Computed values

Compound; Symmetry; Theory; G-modulus [GPa]; Modulus of elasticity in tension [GPa]; Poisson coefficient; Crystallographic density Dx [g/cm³]; Hydrostatic bulk modulus [GPa]; Universal anisotropy
Ca3Ni2Zn2As4; P-3m1; r²SCAN; 40.8; 103; 0.27; 5.07; 72.1; 0.29